DFT results

formula & system & method & remark & result \\
\hline
MFM capacitor at 0 V (ferroelectric: Pca21 Hf₀.₅Zr₀.₅O₂ (111), both electrodes: Rh (111)) & 6 cation planes thick, ordered alloy, fcc Rh strained to fit the film, abrupt single-domain model, polarization counted from cubic fluorite, with 1/2 O added for each outermost cation at its top interface, polarized toward the top interface & TASK on r2SCAN+rVV10 geometries & not checked against measurements & top-interface CBO shift from the stoichiometric-interface value 0.77 eV \\
bare NiSi(010), in the setting Pnma, whose b is the shortest axis & Cl atom (bonded to Si, and to Ni of the surface) of intact adsorbed SiMe2Cl2, coverage 0.89 per nm² & r2SCAN ΔSCF on r2SCAN+rVV10 geometries & its lab check passed, but had no case like this; the thin slab distorts; the surface is metastable, as it has a lower form; at best metastable, as a reacted form is lower & Cl 2p3/2 BE (vs. E_F, one-point calibration to experiment) 200.41 eV \\